Calculated properties

trigonal Al2GaInN4(11-20) surface in P3m1, 8.1 Å film by DFT (PBE) -> computed band gap 1.22 eV
tetragonal Mg2SSe in P4/mmm by PBEsol+D3(BJ) -> mean electronic relative permittivity 6.102
trigonal GaInN2 in P3m1, N-site S (S(N)) (site 3 of 6), 1 in 18 by DFT (PBEsol) -> lattice constant a 3.392 Å, lattice constant c 16.71 Å, mean distance from the doped site to its 4 nearest neighbours 2.428 Å, change in volume per atom 3.576 %
trigonal C2SiTa in P3m1, Si-site Bi (Bi(Si)), 1 in 9 by DFT (LDA) (remark: doubtful: it includes the strain energy of another functional's geometry) -> substitution energy 3.24 eV
NbTaC2 in P4/mmm, (110) surface, 11.1 Å film by revPBE -> computed band gap 0.00 eV
monoclinic Al2Ga3InP6 in Cm by hybrid DFT (HSE06) -> computed band gap 1.25 eV
tetragonal In4K in I4/mmm, K-site Cs (Cs(K)), 1 in 5 by DFT (r2SCAN) (remark: doubtful: it includes the strain energy of another functional's geometry) -> substitution energy 0.12 eV
Cu2O in Pn-3m, F substituting for O, 1 in 8 by DFT (PBEsol) -> lattice constant a 4.274 Å, mean distance from the doped site to its 4 nearest neighbours 1.997 Å, change in volume per atom 3.012 %